Simulation summary

crystal	symmetry	theory	modulus of rigidity [GPa]	tensile modulus [GPa]	Poisson's ratio (μ)	mass density [g/cm^3]	hydrostatic bulk modulus [GPa]	A^U
RbKSb2S4	C2	r2SCAN+rVV10	7.0	18.7	0.34	3.41	16.7	14
MgCrTi(PO4)3	R3c	r2SCAN+U	70.5	182	0.29	3.17	140	0.06
Ag2BiAlSe4	Pmn21	r2SCAN+rVV10	10.2	28.2	0.39	5.95	34.0	1.6
AsSnY₂	Cmcm, No. 63	r2SCAN+rVV10	46.0	115	0.25	5.93	76.0	0.95
TbRh2B2C	I4/mmm	r2SCAN meta-GGA	56.1	155	0.38	8.99	215	2.3
Ba₃CaPd	Pm-3m, No. 221	r2SCAN meta-GGA	9.8	24.7	0.26	3.66	17.0	0.00
Al₅Fe₆Mo	Immm, No. 71	r2SCAN meta-GGA	71.9	180	0.25	6.18	122	2.3
BiCu₂S₃	Fdd2, No. 43	r2SCAN meta-GGA	12.3	34.3	0.40	5.74	50.3	2.1